Relaxed structures from a DFT study of an ordered monolayer of the thiol C6HF5S (R-SH → RS* + H*, R = pentafluorophenyl, H* on a surface anion) on bare α-Al2O3(0001)

They can include metastable forms, forms that only their symmetry keeps from distorting, and reference structures, such as a clean host or a free molecule. Many lattices were held, and may come from another functional. Learned potentials proposed many of the starting structures, and made any amorphous part.

A slab (40 Al, 12 C, 10 F, 2 H, 60 O and 2 S atoms), relaxed in rev-vdW-DF2 with the first 25 atoms held:
126
Lattice="-9.881 7.7793 0 -2.6948 -7.7793 0 0 0 30" pbc="T T F"
Al -2.694 -7.779 1
Al -3.592 -3.111 1
Al -8.084 -1.556 1
Al -4.49 1.556 1
Al -8.982 3.112 1
O -5.887 -5.154 1.137
O -3.316 -4.77 1.137
O -7.807 -3.214 1.137
O -5.167 -2.522 1.137
O -2.294 -2.043 1.137
O -9.658 -0.966 1.137
O -6.786 -0.487 1.137
O -4.214 -0.102 1.137
O -1.574 0.59 1.137
O -11.277 1.069 1.137
O -8.705 1.453 1.137
O -6.065 2.146 1.137
O -10.557 3.702 1.137
O -7.684 4.181 1.137
O -9.604 6.121 1.137
Al -1.796 -5.186 2.002
Al -6.287 -3.63 2.002
Al -2.694 -0.518 2.002
Al -7.185 1.038 2.002
Al -8.084 5.705 2.002
Al -4.495 -5.701 2.305
Al -0.91 -2.592 2.302
Al -5.381 -1.038 2.303
Al -9.879 0.524 2.295
Al -6.281 3.621 2.299
O -2.912 -6.149 3.294
O -4.887 -4.108 3.298
O -2.079 -3.734 3.298
O -6.559 -2.18 3.281
O -3.8 -1.492 3.299
O -1.265 -1.009 3.322
O -11.079 -0.626 3.301
O -8.324 0.058 3.323
O -5.797 0.562 3.303
O -2.973 0.926 3.301
O -10.282 2.1 3.297
O -7.484 2.505 3.313
O -4.709 3.172 3.297
O -9.193 4.731 3.304
O -6.68 5.237 3.303
Al -2.706 -7.735 4.191
Al -3.59 -3.11 4.218
Al -8.031 -1.571 4.189
Al -4.481 1.551 4.209
Al -9.018 3.097 4.196
Al -8.088 5.706 4.501
Al -6.255 -3.648 4.639
Al -7.178 1.033 4.648
Al -1.825 -5.175 4.664
Al -2.705 -0.532 4.655
O -3.349 -4.564 5.502
O -7.795 -2.994 5.472
O -4.992 -2.616 5.515
O -2.467 -2.157 5.518
O -7.012 -0.607 5.496
O -4.238 0.105 5.51
O -1.376 0.466 5.501
O -11.467 0.931 5.5
O -8.687 1.702 5.527
O -5.901 2.056 5.512
O -3.382 2.504 5.517
O -10.372 3.592 5.482
O -9.607 -1.118 5.604
O -7.854 4.143 5.584
O -9.475 6.259 5.669
Al -6.196 3.631 6.449
Al -5.4 -1.034 6.543
Al -9.874 0.584 6.479
Al -4.499 -5.69 6.569
Al -0.954 -2.645 6.609
Al -3.609 -3.128 6.831
Al -8.086 -1.562 6.828
Al -0.075 0.057 6.817
Al -4.506 1.53 6.828
Al -9.087 3.067 6.822
Al -8.11 5.623 7.059
O -8.536 -0.018 7.615
O -6.553 5.059 7.625
O -3.074 -6.221 7.699
O -4.766 -4.214 7.694
O -2.1 -3.587 7.679
O -6.585 -1.963 7.704
O -4.001 -1.583 7.7
O -1.131 -1.109 7.675
O -11.073 -0.481 7.727
O -5.688 0.463 7.668
O -2.978 1.091 7.692
O -10.2 1.972 7.657
O -4.89 3.089 7.682
O -9.366 4.595 7.683
O -7.494 2.621 7.809
Al -6.308 -3.602 8.095
Al -2.689 -0.559 8.1
Al -1.818 -5.17 8.363
Al -7.239 0.849 8.351
H -7.383 3.275 8.54
H -10.889 -0.244 8.661
F -6.414 -3.658 10.129
F -0.997 -2.633 10.06
F -2.598 -0.453 10.162
F -4.516 -5.614 10.278
C -3.094 1.851 10.498
C -4.076 2.824 10.541
F -6.316 3.498 10.535
C -3.51 0.529 10.578
S -7.525 0.719 10.586
S -11.603 2.221 10.621
F -5.165 -1.116 10.725
C -4.839 0.186 10.738
C -5.416 2.501 10.669
C -5.84 1.171 10.768
C -10.047 4.522 10.923
F -8.762 6.526 11.01
C -10.299 3.192 11.286
C -8.992 5.261 11.447
C -9.491 2.678 12.312
C -8.186 4.707 12.437
F -9.703 1.424 12.773
C -8.453 3.412 12.879
F -7.141 5.399 12.941
F -7.653 2.85 13.817
